Simulation summary

Crystal  Symmetry  System  Theory  Result
In3GaBi4  P-43m  -  r2SCAN+rVV10  ωp (E ∥ a) 3.45 eV; ħω_p,b 3.45 eV; plasma energy along the c direction 3.45 eV; free-carrier plasma frequency along the direction where it is highest 3.45 eV
triclinic gallium sulfide GaS2  P-1, No. 2  temperature: 300, bands: hse06, doping: 19  r2SCAN's bands fitted to HSE06's (with spin-orbit coupling)  HSE06+SOC band gap of the bands used (negative for band overlap) 2.15 eV
312 MAX phase SnTi3C2(10-10)  -  -  r2SCAN  work function Φ 3.90 eV
tetragonal MgPd intermetallic  P4/mmm, No. 123  -  r2SCAN  formation energy from the elements -0.72 eV atom⁻¹
orthorhombic nickel iridium boride NiIrB  Fdd2, No. 43  -  r2SCAN  signed spin polarisation of the current (majority +, minority −) 18 %; lowest plasma frequency ωp along any direction 2.56 eV; free-carrier plasma frequency along the direction where it is highest 3.03 eV; ρλ product 17.3 10⁻¹⁶ Ω m²; product of bulk resistivity and mean free path along the most favourable axis 15.2 10⁻¹⁶ Ω m²; ρλ along the worst axis 22.9 10⁻¹⁶ Ω m²
trigonal magnesium zinc arsenide Mg2ZnAs2  P3m1, No. 156  -  derived from AMSET without the carriers' screening of phonons (r2SCAN's bands fitted to HSE06's, with spin-orbit coupling), and from the phonons' Boltzmann equation (r2SCAN+rVV10)  figure of merit zT at 900 K and optimal electron doping, with κl scaled from its 300 K value 1.625
HfTa3N4  Pm-3m  -  r2SCAN  formation energy from the elements -1.19 eV atom⁻¹
tetragonal titanium cobalt antimonide Ti4CoSb2  I4/mcm, No. 140  -  r2SCAN+rVV10, from the optical spectrum  plasma frequency of the Drude term 1.54 eV
Ga4Te3  Pnnm  -  Boltzmann equation in r2SCAN+rVV10  fraction of the phonon thermal conductivity carried by interband tunneling at 300 K (r2SCAN BTE) 13.00 %; mean relative phonon linewidth at 300 K (BTE, r2SCAN) 3.20 %; κl,avg (300 K, phonon BTE, r2SCAN) 1.10 W/mK
Mg3IrO6  R-3  -  r2SCAN, with HSE06's ε∞  low-frequency dielectric constant 15.2
tetragonal Ti5Ru3 intermetallic  P4/mmm, No. 123  -  r2SCAN, intrinsic part, bands filled at 300 K  r2SCAN spin Hall conductivity with spin polarization parallel to the spin current 82 ħ/e S/cm; spin Hall conductivity σSH from the r2SCAN meta-GGA 25 ħ/e S/cm
rhombohedral Ga4CdSb4Se  R3m, No. 160  -  r2SCAN  calculated Kane energy EP of the lowest direct interband transition 6.93 eV
chalcopyrite GaLiSe2  -  -  r2SCAN+rVV10  LTC in the direction of easiest heat flow at 300 K from the phonon Boltzmann equation at the r2SCAN level 13.15 W/mK
tetragonal neodymium rhodium palladium boride Nd2Rh2Pd4B(103)  P4/mmm, No. 123  -  r2SCAN  specific surface energy 1.78 J/m2
monoclinic lead sulfide Pb6S5  C2/m, No. 12  -  r2SCAN+rVV10  formation energy from the elements -0.51 eV atom⁻¹
monoclinic Ti8C2N3  C2/m, No. 12  -  r2SCAN  mean atomic volume 11.8 Å³ per atom
trigonal hafnium telluride HfTe2  P-3m1, No. 164  -  r2SCAN, from the Fermi surface  direction-averaged plasma frequency 1.79 eV
monoclinic Na2InTiP3O12  Cc, No. 9  -  r2SCAN  magnetic moment 0.00 μB/atom
rhombohedral Zr6BI12  R-3, No. 148  -  time-dependent r2SCAN  position of the main maximum of −Im(1/ε) in TD-DFT 18.0 eV
Ti3WN6  Cmc21  -  r2SCAN  mean atomic volume 11.0 Å³ per atom
cubic scandium aluminum oxide Sc3AlO  Pm-3m, No. 221  -  r2SCAN, from the optical spectrum  plasma frequency of the Drude term 3.72 eV
CrB-type CoY  -  -  r2SCAN  formation energy from the elements -0.10 eV atom⁻¹
Sc2SiSe  Cmcm  -  r2SCAN  Λ50 at 300 K (phonon BTE, r2SCAN) 29.0 nm; four-phonon scattering rate of heat-carrying phonons normalized to their total rate at 300 K (Boltzmann equation, r2SCAN functional) 8.9 %
monoclinic LiSiS2  P2/m, No. 10  -  phonons at Γ and the response to a field (r2SCAN)  low-frequency dielectric constant used as input to AMSET 10.2; effective polar optical phonon energy 43 meV